Compound  System  Functional  Remark  Result
HfO2:Nd (Pca2₁, 6.25% cation-site substitution, 1.56% of O sites vacant for charge balance)  epitaxially strained to the (001) plane of the polar phase at -2% biaxial strain, in its own lowest-energy orientation, single Hf30Nd2O63 SQS  r2SCAN+rVV10  -  cell volume per cation 33.59 Å3; (σ_xx + σ_yy)/2 with z along the plane normal, tensile positive -1.0 GPa
Sc-substituted polar orthorhombic ZrO2 with Sc on 6.25% of cation sites, having compensating vacancies on 1.56% and uncompensated vacancies on 3.12% of its O sites  zero stress, single Zr30Sc2O61 SQS, lowest-energy unconstrained switching path found, 32 f.u. reversed  r2SCAN+rVV10  the saddle is unconfirmed  transition-state cell volume normalised by the number of cation sites 33.64 Å3; theoretical energy band gap (at the transition state) 1.41 eV
layered hexagonal AlN alloyed with Mg and Zr (8.33% and 8.33% of the cation sublattice, respectively), flat layers imposed  in-plane lattice fixed to that of wurtzite (0001) at -1% biaxial strain, one Al40Mg4Zr4N48 special quasirandom structure  r2SCAN+rVV10  -  cell volume per cation 19.46 Å3; c/a lattice parameter ratio 1.449; (σ_xx + σ_yy)/2 with z along the plane normal, tensile positive -35.3 GPa
wurtzite AlN doped with 8.33% Y on the cation sites  biaxially strained (0%) (0001) film, single Al44Y4N48 SQS, coherent polarization reversal through the layered hexagonal phase  r2SCAN+rVV10  -  transition-state cell volume normalised by the number of cation sites 19.61 Å3; c/a ratio at the saddle point 1.427; theoretical energy band gap (at the transition state) 3.11 eV
polar orthorhombic (Pca21) ZrO2 with Ga on 6.25% of the cation sites and compensating vacancies on 1.56% of the O sites  clamped to the polar phase's (001) plane at +3% biaxial strain, in its own lowest orientation, one quasi-random Zr30Ga2O63 cell  r2SCAN+rVV10  -  cell volume per cation 34.96 Å3; (σ_xx + σ_yy)/2 with z along the plane normal, tensile positive 8.0 GPa
ZrO2:La (Pca2₁, 6.25% cation-site substitution, 1.56% of O sites vacant for charge balance)  (001) film, in-plane biaxial strain +2%, a single quasi-random Zr30La2O63 configuration, best (lowest) unconstrained path found for reversing P in 32 f.u.  r2SCAN+rVV10  -  transition-state cell volume normalised by the number of cation sites 35.66 Å3; theoretical energy band gap (at the transition state) 3.95 eV
cubic rocksalt (B1) AlN with strontium and tin substituting 8.33% and 8.33% of the cations, respectively  unstressed, disorder represented by a single Al40Sr4Sn4N48 quasirandom cell  r2SCAN+rVV10  -  cell volume per cation 18.91 Å3
polar o-ZrO2 co-doped with cation-site Y (3.12%) and anion-site Cl (1.56%)  fully relaxed, one Zr31YO63Cl SQS, uniform switching through the tetragonal P4_2/nmc structure  r2SCAN+rVV10  -  transition-state cell volume normalised by the number of cation sites 34.49 Å3; theoretical energy band gap (at the transition state) 4.46 eV
Pca21 ZrO2 with S replacing 3.12% of the anions  zero stress, Zr32O62S2 supercell, homogeneous switching with the polar and spacer layers exchanging roles  r2SCAN+rVV10  -  transition-state cell volume normalised by the number of cation sites 35.01 Å3; theoretical energy band gap (at the transition state) 2.90 eV
layered hexagonal Al0.67Sc0.33N alloyed with Ca and Ti (4.17% and 4.17% of the cation sublattice, respectively), flat layers imposed  unstressed, disorder represented by a single Al28Sc16Ti2Ca2N48 quasirandom cell  r2SCAN+rVV10  -  cell volume per cation 22.45 Å3; c/a lattice parameter ratio 1.240
HfO2:La (Pca2₁, 6.25% cation-site substitution, 1.56% of O sites vacant for charge balance)  (111) thin film, in-plane biaxial strain +3%, one Hf30La2O63 quasirandom supercell, homogeneous ferroelectric switching with the path passing through the tetragonal polymorph  r2SCAN+rVV10  the tetragonal structure is no minimum here, so the path may pass by others  transition-state cell volume normalised by the number of cation sites 34.71 Å3; theoretical energy band gap (at the transition state) 3.81 eV
wurtzite Al0.67Sc0.33N co-doped with Mg (4.17% of cation sites) and Si (4.17% of cation sites)  zero stress, single Al28Sc16Si2Mg2N48 SQS, lowest-energy unconstrained switching path found, 48 f.u. reversed  r2SCAN+rVV10  -  transition-state cell volume normalised by the number of cation sites 23.34 Å3; c/a ratio at the saddle point 1.523; theoretical energy band gap (at the transition state) 3.09 eV
Y,P-codoped polar orthorhombic HfO2 (Pca2₁) with 3.12% Y and 3.12% P on the cation sites  unstressed, disorder represented by a single Hf30YPO64 quasirandom cell  r2SCAN+rVV10  -  cell volume per cation 33.38 Å3; mean polar shift of the anions from ideal fluorite positions 0.258 Å
Ca,Mo-codoped polar orthorhombic ZrO2 (Pca2₁) with 6.25% Ca and 6.25% Mo on the cation sites  stress-free boundary conditions, one quasirandom Zr28Ca2Mo2O64 simulation cell, whole-cell polarization switching that swaps polar and spacer layers  r2SCAN+rVV10  -  transition-state cell volume normalised by the number of cation sites 34.30 Å3; theoretical energy band gap (at the transition state) 2.31 eV
layered hexagonal AlN alloyed with Zn and Si (16.7% and 16.7% of the cation sublattice, respectively), flat layers imposed  in-plane lattice fixed to that of wurtzite (0001) at -2% biaxial strain, one Al32Zn8Si8N48 special quasirandom structure  r2SCAN+rVV10  -  cell volume per cation 19.69 Å3; c/a lattice parameter ratio 1.625; (σ_xx + σ_yy)/2 with z along the plane normal, tensile positive -33.6 GPa
Ba/Ta co-doped orthorhombic Pbcn ZrO2 with 6.25% Ba and 12.5% Ta on the cation sites  unstressed, disorder represented by a single Zr26Ta4Ba2O64 quasirandom cell  r2SCAN+rVV10  -  cell volume per cation 36.85 Å3
wurtzite AlN co-doped with Ca (16.7% of cation sites) and Ti (16.7% of cation sites)  biaxially strained (0%) (0001) film, single Al32Ca8Ti8N48 SQS, coherent polarization reversal through the layered hexagonal phase  r2SCAN+rVV10  -  transition-state cell volume normalised by the number of cation sites 20.79 Å3; c/a ratio at the saddle point 1.399; theoretical energy band gap (at the transition state) 0.78 eV
ZrO2:La,H (antipolar Pbca, La = 3.12% of cations, H = 1.56% of anions)  unstressed, disorder represented by a single Zr31LaO63H quasirandom cell  r2SCAN+rVV10  -  cell volume per cation 33.94 Å3
wurtzite Al0.67Sc0.33N co-doped with Zn (2.08% of cation sites) and Hf (2.08% of cation sites)  unstressed, one Al30Sc16HfZnN48 SQS, uniform polarity inversion across the flat-layer hexagonal state  r2SCAN+rVV10  -  transition-state cell volume normalised by the number of cation sites 22.23 Å3; c/a ratio at the saddle point 1.291; theoretical energy band gap (at the transition state) 2.11 eV
wurtzite GaN co-doped with Ca (16.7% of cation sites) and Si (16.7% of cation sites)  (0001) film, in-plane biaxial strain +2%, a single quasi-random Ga32Ca8Si8N48 configuration, best (lowest) unconstrained path found for reversing P in 48 f.u.  r2SCAN+rVV10  -  transition-state cell volume normalised by the number of cation sites 24.32 Å3; c/a ratio at the saddle point 1.566; theoretical energy band gap (at the transition state) 1.64 eV
layered hexagonal BeO alloyed with Mg (25% of the cation sublattice), flat layers imposed  unstressed, disorder represented by a single Be36Mg12O48 quasirandom cell  r2SCAN+rVV10  -  cell volume per cation 16.80 Å3; c/a lattice parameter ratio 1.644
polar orthorhombic (Pca21) HfO2 with Gd on 6.25% of the cation sites and compensating vacancies on 1.56% of the O sites  (111) film at 0% biaxial strain, one quasi-random Hf30Gd2O63 cell, lowest unconstrained path found for polarization reversal in 32 formula units  r2SCAN+rVV10  4f levels left out  transition-state cell volume normalised by the number of cation sites 33.54 Å3; theoretical energy band gap (at the transition state) 4.76 eV
polar orthorhombic (Pca21) Hf0.5Zr0.5O2 with Zn on 6.25% of the cation sites and W on 6.25% of the cation sites  stress-free, one quasi-random Hf14Zr14Zn2W2O64 cell, lowest unconstrained path found for polarization reversal in 32 formula units  r2SCAN+rVV10  -  transition-state cell volume normalised by the number of cation sites 33.33 Å3; theoretical energy band gap (at the transition state) 3.20 eV
polar o-phase of ZrO2 (Pca2₁)  film orientation (011), biaxial strain -3%, switching mode uniform, path via Pbcm with O through the cation planes  r2SCAN+rVV10  -  transition-state cell volume normalised by the number of cation sites 32.25 Å3; theoretical energy band gap (at the transition state) 4.61 eV
layered hexagonal Al0.75Sc0.25N alloyed with Mg and Ti (8.33% and 8.33% of the cation sublattice, respectively), flat layers imposed  unstressed, disorder represented by a single Al28Sc12Ti4Mg4N48 quasirandom cell  r2SCAN+rVV10  -  cell volume per cation 21.80 Å3; c/a lattice parameter ratio 1.248
cubic rocksalt (B1) AlN with gallium and lutetium substituting 12.5% and 12.5% of the cations, respectively  unstressed, disorder represented by a single Al36Ga6Lu6N48 quasirandom cell  r2SCAN+rVV10  -  cell volume per cation 18.16 Å3
rock salt Al0.75Sc0.25N with Si on 8.33% of the cation sites and C on 8.33% of the anion sites  stress-free, one quasi-random Al32Sc12Si4C4N44 cell  r2SCAN+rVV10  -  cell volume per cation 18.33 Å3
Hf0.5Zr0.5O2:Sr (Pca2₁, 3.12% cation-site substitution, 1.56% of O sites vacant for charge balance)  epitaxially strained to the (111) plane of the polar phase at -1% biaxial strain, in its own lowest-energy orientation, single Zr16Hf15SrO63 SQS  r2SCAN+rVV10  -  cell volume per cation 33.38 Å3; (σ_xx + σ_yy)/2 with z along the plane normal, tensile positive -3.9 GPa
ZnO in the NaCl (B1) structure with 4.17% lanthanum on the metal sites and compensating metal vacancies on 2.08% of them  unstressed, disorder represented by a single Zn45La2O48 quasirandom cell  r2SCAN+rVV10  -  cell volume per cation 19.97 Å3
Y,W-codoped polar orthorhombic ZrO2 (Pca2₁) with 12.5% Y and 6.25% W on the cation sites  stress-free boundary conditions, one quasirandom Zr26Y4W2O64 simulation cell, whole-cell polarization switching that swaps polar and spacer layers  r2SCAN+rVV10  -  transition-state cell volume normalised by the number of cation sites 34.76 Å3; theoretical energy band gap (at the transition state) 2.91 eV
w-AlN with 6.25% O on the anion sublattice and 2.08% compensating vacancies on the cation sublattice  (0001) film at -2% biaxial strain, Al47N45O3 cell, lowest unconstrained path found for polarization reversal in 48 formula units  r2SCAN+rVV10  -  transition-state cell volume normalised by the number of cation sites 20.46 Å3; c/a ratio at the saddle point 1.679; theoretical energy band gap (at the transition state) 4.09 eV
wurtzite AlN co-doped with Sr (12.5% of cation sites) and Ti (12.5% of cation sites)  unstressed, one Al36Sr6Ti6N48 SQS, uniform polarity inversion across the flat-layer hexagonal state  r2SCAN+rVV10  -  transition-state cell volume normalised by the number of cation sites 22.25 Å3; c/a ratio at the saddle point 1.232; theoretical energy band gap (at the transition state) 1.61 eV